Calculated properties

compound	symmetry	case	theory	result
(001) tetragonal intermetallic CrIr₄ surface	I4/m, no. 87	9.4 Å film	r²SCAN	average distance from each atom to its closest neighbor 2.620 Å; slab thickness between the outermost nuclei 7.732 Å; shortest interatomic distance 2.573 Å
Fe3Ga	-	(10-10) film, about 13 Å thick, with Co for the outermost Fe	GGA-PBEsol	average distance from each atom to its closest neighbor 2.444 Å; thickness between the outermost atoms 11.81 Å; distance from a substituted site to the nearest host atom in the film 2.339 Å
W₃Te₄ (tungsten telluride)	-	(101̄1) slab, about 14 Å thick, with S for the outermost Te	GGA-PBEsol	average distance from each atom to its closest neighbor 2.631 Å; thickness between the outermost atoms 11.72 Å; distance from a substituted site to the nearest host atom in the film 2.402 Å
(001) monoclinic intermetallic Ti₂CuAl surface	P2₁/m, no. 11	22.5 Å film	r²SCAN	average distance from each atom to its closest neighbor 2.626 Å; slab thickness between the outermost nuclei 20.47 Å; shortest interatomic distance 2.512 Å
NiAgCu4	P-3m1	(10-10) surface, 6.7 Å film	r²SCAN	average distance from each atom to its closest neighbor 2.459 Å; slab thickness between the outermost nuclei 5.664 Å; shortest interatomic distance 2.402 Å
Hf2As	P-62m	(10-10) surface, 12.5 Å film	r²SCAN	average distance from each atom to its closest neighbor 2.730 Å; slab thickness between the outermost nuclei 10.93 Å; shortest interatomic distance 2.651 Å
(010) monoclinic intermetallic AlCu surface	P2₁/m, no. 11	10.0 Å film	r²SCAN	average distance from each atom to its closest neighbor 2.486 Å; slab thickness between the outermost nuclei 8.096 Å; shortest interatomic distance 2.449 Å
(101̄0) hexagonal intermetallic SrMgAl₄ surface	P6/mmm, no. 191	12.0 Å film	r²SCAN	average distance from each atom to its closest neighbor 2.791 Å; slab thickness between the outermost nuclei 10.73 Å; shortest interatomic distance 2.585 Å
hexagonal NbRuGe (niobium ruthenium germanide)	P6̄m2, no. 187	(112̄0) slab, 4.2 Å film	r²SCAN	average distance from each atom to its closest neighbor 2.554 Å; slab thickness between the outermost nuclei 2.788 Å; shortest interatomic distance 2.514 Å
(010) orthorhombic intermetallic Hf₃TiIn surface	Cmcm, no. 63	11.3 Å film	r²SCAN	average distance from each atom to its closest neighbor 2.996 Å; slab thickness between the outermost nuclei 9.086 Å; shortest interatomic distance 2.960 Å
hexagonal BaCuSi (barium copper silicide)	P6̄m2, no. 187	(112̄0) slab, 6.2 Å film	r²SCAN	average distance from each atom to its closest neighbor 2.632 Å; slab thickness between the outermost nuclei 4.416 Å; shortest interatomic distance 2.241 Å
intermetallic Pt₂Al₃	-	(112̄0) slab, about 8 Å thick, with Cu for the outermost Al	GGA-PBEsol	average distance from each atom to its closest neighbor 2.464 Å; thickness between the outermost atoms 6.150 Å; distance from a substituted site to the nearest host atom in the film 2.542 Å
(100) monoclinic Hf₂N₂O surface	C2/m, no. 12	17.7 Å film	r²SCAN	average distance from each atom to its closest neighbor 2.089 Å; slab thickness between the outermost nuclei 16.41 Å; shortest interatomic distance 1.963 Å
SrZn2F6	P-31m	(11-20) surface, 8.0 Å film	HSE	average distance from each atom to its closest neighbor 2.030 Å; slab thickness between the outermost nuclei 7.182 Å; shortest interatomic distance 1.914 Å
monoclinic Sb₄SSeTe₄	Cm, no. 8	freestanding sheet, 1 layer	r2SCAN+D3(BJ)	average distance from each atom to its closest neighbor 2.869 Å; thickness between the outermost atoms 7.316 Å; a 4.156 Å; unit-cell edge length b 7.208 Å
(110) tetragonal intermetallic Pt₂Ni₃Al₅ surface	P4/mmm, no. 123	8.3 Å film	r²SCAN	average distance from each atom to its closest neighbor 2.470 Å; slab thickness between the outermost nuclei 6.434 Å; shortest interatomic distance 2.361 Å